DFT results

a-InGaZnO<sub>4</sub> model prepared by cooling at 270 K/ps, O atom (bonded to 3 In; 3.79 Å from the defect) at an O vacancy holding one H (charge +1; as H on metal; the missing O was bonded to 2 In and 1 Ga; nearest metals Ga at 1.9 Å, In at 2.3 Å, In at 2.6 Å, Zn at 2.8 Å and In at 3.1 Å) by DFT (r2SCAN) (remark: not checked against measurements; a learned potential made the glass; without the cell's charged background, about 0.2 eV higher per unit of positive charge; with the core hole its sign may differ) -> initial-state contribution to the O 1s binding energy shift from the average over O atoms in the defect-free film -0.24 eV, initial-state contribution to the O 1s binding energy shift, referenced to the same atom with no defect present 0.23 eV